Simulation summary

bare (0001)-oriented cobalt surface, surface Co atom (bonded to 9 Co, and to O of the adsorbate; 0.1 Å above the adsorbate-free surface's top heavy atom; one of 3 alike) beside reacted N2O (split into N2 (on Co) and O (on Co)), adsorption density 1.19 nm⁻² by RPBE ΔSCF on r²SCAN+rVV10 geometries (remark: its calibration, in a metal, may not carry over; other products may be lower; about the mean of a spin-split line) => core-level Co 2p3/2 binding energy (from the Fermi level, calibrated to one measured line) 778.30 eV